First-principles data

- clean β-Si$_3$N$_4$(0001) surface, C atom (bonded to 3 H and N; one of 8 alike) of intact adsorbed Hf(NMe2)4, coverage 0.67 per nm²: PBEsol ΔSCF on r2SCAN+rVV10 geometries (remark: not checked against measurements; the surface is metastable, as it has a lower form; partly dissociated, with a bond stretched by over 18%) C 1s core-level shift (CLS) vs. C bonded to 3 H and N in gas-phase TDMAH, averaged over 8 such atoms 0.34 eV
- orthorhombic (Pca2_1) HfO$_2$(001) ferroelectric capacitor with Ti-terminated TiN(111) electrodes at zero bias, 8 cation planes thick, rock-salt TiN strained to fit the film, abrupt single-domain model, polarization counted from cubic fluorite, with 1/2 O removed and 1/2 F added for each outermost cation at its top interface, polarized away from the top interface: PBEsol on r2SCAN+rVV10 geometries (remark: not checked against measurements) E$_z$ in the film (+z along the out-of-plane polarization) -0.2 MV/cm
- alpha-Al2O3 (R-3c), Y on Al's site next to Y on Al's site, charge -1, spin 1/2, about C1 symmetry, nucleus: Al with 6 O at 1.79 to 2.05 Å, 4.91 Å from the atom with the most spin: DD-PBE0 on HSE06 geometries quadrupole coupling constant C$_Q$(²⁷Al) -12.4 MHz, integrated spin magnetization in the atom's Voronoi volume 0.009 electrons
- monoclinic zirconium dioxide, O-site Cl adjacent to Zr-site La (ClO–LaZr), charge +2, on the O site with 3 Zr at 2.05 to 2.16 Å, atom: Zr with 6 O at 2.01 to 2.22 Å and 1 Cl at 2.51 Å, 2.4 Å from the defect: PBEsol ΔSCF on r2SCAN geometries (remark: such values missed their lab check, which had only other elements) ΔE$_B$(Zr 3d) relative to the perfect crystal 0.53 eV